DFT results

| compound | space group | system | method | remark | result |
|---|---|---|---|---|---|
| α-cristobalite SiO2(101) with a single-silanol density of 4.9 nm⁻² | - | band of the O-H stretch of weakly hydrogen-bonded OH bonded to Si (the higher in wavenumber of 2 such; one mode per cell) at the reacting site after the step Hf-O-H* + AlMe3 → Hf-O-AlMe2* + CH4 (earlier: HfCl4 binds at O-H and loses Cl as HCl, then H2O replaces the grafted group's Cl with OH, releasing HCl (three times)), 1.6 nm² supercell | rev-vdW-DF2 | such values missed their lab check in r2SCAN+rVV10; the product may have lower forms | vibrational frequency in the harmonic approximation 3626 cm^-1 |
| Ru(0001) (clean) | - | band of the symmetric Ru-O stretch of O bonded to three Ru (the higher in wavenumber of 2 such; one mode per cell) at the reacting site after the step RuO4 → RuO3* + O*, 1.0 nm² supercell | DFT (PBEsol) | such values missed their lab check in r2SCAN+rVV10; the product may have lower forms | vibrational frequency in the harmonic approximation 569 cm^-1 |
| Ge(100)-(2×1), with one H on each dimer atom | - | band of the symmetric Hf-N stretch of N bonded to two C and Hf (mixed with the rock of CH3 bonded to N; symmetric N-C stretch of CH3 bonded to N; one mode per cell) at the reacting site after the step Ge-H* + Hf(NMe2)4 → Ge-Hf(NMe2)3* + HNMe2, 1.3 nm² cell | DFT (PBEsol) | the product may have lower forms | vibrational frequency in the harmonic approximation 524 cm^-1 |
| hexagonal gallium mononitride | - | aluminum-nitrogen pair (Al_Ga–N_i), charge +3, C3v symmetry, local vibrational mode: the 4th highest of 6, shared by the defect's Al and N, in a phonon gap | r2SCAN meta-GGA | its lab check passed, but had no case like this | vibrational frequency in the harmonic approximation 459 cm^-1; harmonic vibrational frequency with the defect's ¹⁴N replaced by ¹⁵N 457 cm^-1 |
| 4H-carborundum | - | sulfur-silicon pair (S_C–Si_C), 4H polytype, charge +2, C1 symmetry, local vibrational mode: the 3rd highest of 3, mainly a stretch of Si-Si, in a phonon gap | PBEsol at r2SCAN's lattice | its lab check passed, but had no case like this | vibrational frequency in the harmonic approximation 631 cm^-1 |
| (0001)-oriented β-Si3N4 with 6.0 NH2 and 6.0 NH surface species per nm² | - | band of the antisymmetric N-H stretch of weakly hydrogen-bonded NH2 bonded to Si (2 modes per cell) at the reacting site after the step N-H* + HfBr4 → N-HfBr3* + HBr, 1.5 nm² supercell | rev-vdW-DF2 | such values missed their lab check in r2SCAN+rVV10; the product may have lower forms | intensity-weighted band center in the harmonic approximation 3466 cm^-1 |
| bare Rh(111) | - | band of the in-plane vibration of H bonded to three Rh (the lower in wavenumber of 2 such; one mode per cell) at the reacting site before the step F* + H* → HF (earlier: HF dissociates at a bond to H), 1.0 nm² cell | r2SCAN+rVV10 | such values missed their lab check in r2SCAN+rVV10 | vibrational frequency in the harmonic approximation 745 cm^-1; harmonic frequency of the deuterated isotopologue (D replacing H) 527 cm^-1 |
| diamond (carbon) | - | sulfur-hydrogen pair (S_C–H_i), charge -1, Cs symmetry, local vibrational mode: the 3rd highest of 3, a bend or wag of H across its bond to S | PBEsol at r2SCAN's lattice | - | vibrational frequency in the harmonic approximation 1678 cm^-1 |
| bare (110) surface of InP | - | band of the In-O stretch of O bonded to In and Mo (one mode per cell) at the reacting site after the step MoO2Cl2 → MoO2Cl* + Cl*, 1.5 nm² supercell | rev-vdW-DF2 | the product may have lower forms | vibrational frequency in the harmonic approximation 313 cm^-1 |
| cubic yttrium(III) oxide | - | aluminum-hafnium pair (Al_Y–Hf_Y), charge 0, C1 symmetry, local vibrational mode: the 2nd highest of 2 found about its light atoms, mainly a stretch of O-Al | RPBE at r2SCAN's lattice | its lab check passed, but had no case like this | vibrational frequency in the harmonic approximation 648 cm^-1 |
| Si(100)-(2×1) with the dangling bond of each dimer atom saturated by H | - | band of the rock of CH3 bonded to C (mixed with the motion of the slab's own bonds; skeletal bend at Mo bonded to three N and Si; the 5th highest in wavenumber of 5 such; one mode per cell) at the reacting site after the step Si-H* + Mo(NtBu)2(NMe2)2 → Si-Mo(NtBu)2(NMe2)* + HNMe2, 1.2 nm² supercell | rev-vdW-DF2 | the product may have lower forms; less sure, as it couples to atoms that were held | vibrational frequency in the harmonic approximation 354 cm^-1 |
| MgO | Fm-3m | B on Mg's site next to N on O's site, charge 0, Cs symmetry, local vibrational mode: the 3rd highest of 4 | HSE06 at r2SCAN's lattice | its lab check passed, but had no case like this | vibrational frequency in the harmonic approximation 840 cm^-1 |
| bare Mo(110) | - | band of the Mo-C stretch of CH3 bonded to Mo and Si (mixed with the skeletal bend at Si bonded to three C and three Mo; symmetric Mo-Si stretch of Si bonded to three C and three Mo; one mode per cell) at the reacting site before the step Cl* + SiMe3* → SiMe3Cl (earlier: SiMe3Cl dissociates at its bond to Cl), 1.1 nm² cell | rev-vdW-DF2 | such values missed their lab check in r2SCAN+rVV10 | vibrational frequency in the harmonic approximation 324 cm^-1 |
| molybdenite (molybdenum(IV) sulfide) | P6_3/mmc | carbon-carbon pair (C_S–C_S), 2H polytype, at the measured lattice, charge -1, D3h symmetry, local vibrational mode: the 3rd highest of 5, shared by the defect's C and C, 2-fold degenerate | DFT (PBEsol) | - | vibrational frequency in the harmonic approximation 635 cm^-1 |
| Ir(111) (clean) | - | band of the bend of CH bonded to two C and Ir (mixed with the C-C stretch of CH bonded to two C and Ir; the 2nd highest in wavenumber of 5 such; 2 modes per cell) at the reacting site before the step C5H5* + H* → CpH (earlier: CpH dissociates at a bond to H), 1.0 nm² supercell | r2SCAN+rVV10 | such values missed their lab check in r2SCAN+rVV10 | intensity-weighted band center in the harmonic approximation 1266 cm^-1; harmonic frequency of the deuterated isotopologue (D replacing H) 1067 cm^-1 |
| α-calcium difluoride | - | hydrogen-hydrogen pair (H_i–H_i), charge 0, D3d symmetry, local vibrational mode: the 2nd highest of 3, mainly a rattling of the whole H2 molecule, 2-fold degenerate | RPBE at r2SCAN's lattice | - | vibrational frequency in the harmonic approximation 732 cm^-1 |
| CuAu-type In0.5Ga0.5As | - | carbon-hydrogen pair (C_As–H_i), In and Ga in alternate (001) planes (the real alloy is mostly random), charge 0, Cs symmetry, local vibrational mode: the 2nd highest of 6, a bend or wag of H across its bond to C | PBEsol at r2SCAN's lattice | the structure may be metastable in r2SCAN | harmonic wavenumber for a supercell of 64 lattice sites with single-k-point sampling 799 cm^-1 |
| hydroxyl-terminated monoclinic HfO2(-111) with 2.3 terminal and 2.3 bridged OH per nm² | - | band of the antisymmetric Hf-O stretch of O bonded to three Hf and Mo (mixed with the Mo-O stretch of O bonded to three Hf and Mo; the highest in wavenumber of 3 such; one mode per cell) at the reacting site after the step O-MoF5* + H2O → O-MoF4(OH)* + HF (earlier: MoF6 binds at O-H and loses F as HF), 1.3 nm² supercell | rev-vdW-DF2 | such values missed their lab check in r2SCAN+rVV10; other bonds also changed, which the equation doesn't show; the product may have lower forms; less sure, as it couples to atoms that were held | vibrational frequency in the harmonic approximation 554 cm^-1 |
| zinc-blende ZnSe | F-43m | indium-lithium pair (In_Zn–Li_Zn), charge 0, Cs symmetry, local vibrational mode: the 2nd highest of 3 | PBEsol at r2SCAN's lattice | - | harmonic wavenumber for a supercell of 64 lattice sites with single-k-point sampling 395 cm^-1 |
| A-type lanthanum(III) oxide | - | aluminum-nitrogen pair (Al_La–N_O), charge +2, at a 4-fold site of O, C1 symmetry, local vibrational mode: the 4th highest of 5 | r2SCAN meta-GGA | its lab check passed, but had no case like this | vibrational frequency in the harmonic approximation 648 cm^-1 |
| HfSiO4 (hafnium(IV) silicate) | I4_1/amd | phosphorus-silicon pair (P_Si–Si_Hf), charge +1, Cs symmetry, local vibrational mode: the highest of 2 | r2SCAN meta-GGA | its lab check passed, but had no case like this; the structure may be metastable in r2SCAN; may lie within the host's longitudinal optical band | vibrational frequency in the harmonic approximation 1170 cm^-1 |
| clean Si0.25Ge0.75(001)-(2×1) surface | - | band of the Si-H stretch of SiH bonded to two Ge and Si (one mode per cell) at the reacting site after the step AsH3(g) → AsH2* + H* (at the two atoms of one dimer (bare Si and bare Si)), 2.5 nm² supercell | r2SCAN+rVV10 | the product may have lower forms | vibrational frequency in the harmonic approximation 2160 cm^-1; anharmonic vibrational frequency in the Morse approximation 2080 cm^-1; harmonic frequency of the deuterated isotopologue (D replacing H) 1554 cm^-1 |
| bare (010)-oriented β-Ga2O3 surface | - | band of the antisymmetric Ga-N stretch of N bonded to two C and two Ga (mixed with the skeletal bend at N bonded to two C and two Ga; skeletal bend at Ga bonded to N and three O; one mode per cell) at the reacting site after the step SiMe3(NMe2) → SiMe3* + NMe2*, 1.4 nm² supercell | DFT (PBEsol) | such values missed their lab check in r2SCAN+rVV10; the product may have lower forms | vibrational frequency in the harmonic approximation 486 cm^-1 |